An O atom (neighbours Ga at 1.87 Å (which has 4 O), Ga at 1.90 Å (4 O), In at 2.13 Å (5 O); 2.42 Å from the defect) at an O vacancy (charge +2; the missing O was bonded to 3 In and 1 Ga; nearest metals In at 2.2 Å, Ga at 2.4 Å, In at 2.4 Å, In at 2.6 Å and Ga at 3.4 Å) in amorphous InGaZnO$_4$ was studied in r2SCAN with a full core hole (remark: such values missed their lab check; a learned potential made the glass), where its shift in the O K-edge absorption threshold with respect to the same atom without the defect equals 0.16 eV and its O K-edge absorption centroid shift relative to the same atom without the defect equals -0.35 eV.